Simulation summary

| Formula | System | Method | Remark | Result |
|---|---|---|---|---|
| acid-base equilibrium [SbF(OH)3]⁻ + H2O ⇌ H⁺ + [SbF(OH)4]²⁻ in water | - | ωB97M-V/C-PCM//B3LYP-D4 with no outer waters and a literature proton hydration energy | the same calculation in ωB97M-V/SMD missed its lab check | pKa (25 °C) 26.4 |
| the aqueous equilibrium C2H4N3⁺ ⇌ C2H3N3 + H⁺ | ligand, in any protonation state: 1,2,3-triazole | r2SCAN-D4/SMD//B3LYP-D4 with 12 explicit outer waters | the method's mean absolute error on like measurements is 2.0 log units | pKa (25 °C) -0.4 |
| aqueous equilibrium [Si(C2H3O2)(OH)4]⁻ ⇌ [SiO2(C2H3O2)(OH)]²⁻ + H2O + H⁺ | ligand, in any protonation state: acetate | r2SCAN-D4/SMD//B3LYP-D4 with 12 explicit outer waters | the same calculation in ωB97M-V/SMD missed its lab check; the method's mean absolute error on like measurements is 2.6 log units | pKa (25 °C) 7.7 |
| acid ionization of [Cu(C2O4)(H2O)4] to [Cu(C2O4)(OH)(H2O)2]⁻ and H⁺ with loss of H2O in aqueous solution | ligand, in any protonation state: oxalate | ωB97M-V/SMD//B3LYP-D4 with 12 explicit outer waters | this method missed its lab check; the method's mean absolute error on like measurements is 1.6 log units | pKa (25 °C) 8.0; standard Gibbs free energy change for the reaction at 25 °C 45.8 kJ/mol |